## Pd₂PtB₂ [C2, No. 5]
DFT-r2SCAN results
S-wave velocity of the polycrystalline material: 2.372 km s⁻¹
Debye temperature (elastic): 345.6 K

## HfZr₂TiTe₈ [P2/m, No. 10], two-dimensional (2D) nanosheet, 1 layer
HSE06+D3(BJ) results
remark: doubtful: it includes the strain energy of another functional's geometry
formation enthalpy: -0.75 eV per atom

## GaAlNP [P3m1, No. 156], neutral vacancy on the gallium sublattice (V_Ga), 36-atom cell, from the pure elements
SCAN results
remark: doubtful: it includes the strain energy of another functional's geometry
ΔE_f: 3.62 eV

## MnNi₃Ga [C2/c, No. 15]
DFT-HSE06 results
calculated band gap E_g: 0.00 eV

## YbNiGa [Pnma, No. 62], (0 0 1) surface plane, 11.0 Å film
DFT-HSE06 results
calculated band gap E_g: 0.00 eV

## Sr₅Ca [P6̄2m, No. 189]
DFT-PBEsol results
DOS within ~0.4 eV of E_F: 1.605 states/eV per atom
Hill shear modulus: 7.46 GPa
VRH Young's modulus: 18.73 GPa
elastic stiffness constant C11: 23.11 GPa
elastic stiffness constant C12: 11.17 GPa
elastic stiffness constant C13: 4.14 GPa

## Mn₃Ir₃Co₃PbSi₂ [Imm2, No. 44]
DFT-PBEsol results
remark: doubtful: the cell and its end members may not have kept one structure
mixing energy relative to MnIrCoPb and MnIrCoSi in the F4̄3m structure: 3.787 meV per atom

## Y₃LuSi₄ [Cm, No. 8]
DFT-PBEsol results
DOS within ~0.4 eV of E_F: 0.522 states/eV per atom
Hill shear modulus: 70.23 GPa
VRH Young's modulus: 170.0 GPa
highest Γ-point phonon frequency of the simulation cell: 358.1 cm⁻¹
mixing energy relative to YSi and LuSi in the Cmcm structure: 5.906 meV per atom
ν_VRH: 0.210

## Rb2InBiBr6 [R3], Ba substituting for Rb (site 1 of 2), 1 in 6
MVS results
remark: doubtful: the run may have ended in a false, metastable or unconverged electronic or spin state
total magnetization of the cell: 1.075 μB

## Sr₃CaAu₂P₂ [Cm, No. 8]
DFT-PBEsol results
remark: doubtful: it relaxed to a cell whose proportions differ from the given one's by over 8%
CBM effective mass: 0.41 m₀

## NbMo₂ [Fd3̄m, No. 227]
PET-OMat-S (machine-learned potential) results
formation enthalpy: 0.12 eV per atom

## V3Mo [Cmcm], (110) surface, 9.8 Å film
DFT-r2SCAN results
workfunction: 4.03 eV

## Au3Bi5Sb [P31m], neutral Bi vacancy (3-fold site), 27-atom cell
HISS results
DOS within ~0.4 eV of E_F: 0.380 states/eV per atom

## AgSn₅Sb₄ [Fmmm, No. 69], indium substitutional on tin (In_Sn) (next to 1 Ag and 5 Sb), 1 in 15
DFT (LDA) results
remark: doubtful: it includes the strain energy of another functional's geometry
ΔE_sub: -0.08 eV

## Gd₂Ge₂O₇ [C2/m, No. 12], (1 1 0) surface plane, 5.5 Å film
DFT-HSE06 results
electron affinity χ: 2.54 eV

## Ti2VMo5N4 [Pmm2], neutral Ti vacancy (site 1 of 2), 24-atom cell, from the pure elements
LAK results
remark: doubtful: it includes the strain energy of another functional's geometry
ΔE_f: 3.24 eV